We ran r²SCAN+D3(BJ) on a magnesium substitutional on silicon (site 1 of 2) in alpha-silicon nitride (1 in 12) and found that its net spin moment of the cell is 2 μB and its largest spin moment on one atom is 0.415 μB. We ran LDA on a manganese substitutional on chromium in NaCaCrH6 (space group F-43m) (1 in 4) and found that its net spin moment of the cell is 11 μB and its largest spin moment on one atom is 3.111 μB.